DFT results

Task: estimate the RPBE result for O segregant at the Ta-terminated Mo(110)/WC-type TaN(0001) coincidence interface (areal solute density 1/1.05 nm⁻², commensurate 15:14 surface cells, θ = 0.4°, ε(TaN) = 1.4%, -0.7%) (remark: the same calculation in r2SCAN missed its lab check; an idealized interface, with no sites tried inside the TaN).
Answer: Rice-Wang change in the work of separation per solute atom (negative if embrittling) (solute on the TaN fracture surface) -3.07 eV